Computed values

Compound & Space group & System & lab value & Functional & Specific surface energy [J m⁻²] \\
\hline
Sb₄Te₃ & R3̄m & (101̄1)-oriented surface, Te termination above Sb & - & r2SCAN+rVV10 & 0.51 \\
SrZr4(PO4)6 & R-3 & (10-14) surface, ending in O over ZrO & - & r²SCAN & 1.10 \\
MgIn₂F₄ & C2/c & (100)-oriented surface, In termination above F & - & r²SCAN & 0.19 \\
HoPdBi & F-43m & (110) surface, ending in HoPdBi over HoPdBi & - & r²SCAN & 1.14 \\
CuBe2GaS4 & I-42m & (102) surface, ending in 2 S over CuBe2GaS2 & - & r²SCAN & 0.62 \\
anatase TiO2 & I41/amd & (001) surface, ending in O over Ti & TiO2 (anatase, I41/amd): mean surface energy 0.74 J/m² (anhydrous surface) & r²SCAN & 1.18 \\
Ti₂V₂C₃ & C2/m & (100)-oriented surface, a half layer of C termination above Ti & - & r²SCAN & 3.28 \\
SrRu2Ge2 & I4/mmm & (103) surface, ending in Ru over Ge & - & r²SCAN & 1.34 \\
rock-salt PbSe & Fm-3m & (210) surface, ending in PbSe over PbSe & - & r2SCAN+rVV10 & 0.46 \\
BaAg₂MgV₂O₈ & P3̄ & (112̄0)-oriented surface, a half layer of O termination above a half layer of O and O & - & r²SCAN & 0.75 \\
SrIrPtSn₂ & P4/nmm & (100)-oriented surface, SrIrPtSn₂ termination above SrIrPtSn₂ & - & r²SCAN & 0.90 \\
wurtzite aluminum monophosphide & P6₃mc & (112̄0)-oriented surface, AlP termination above AlP & - & r²SCAN & 0.94 \\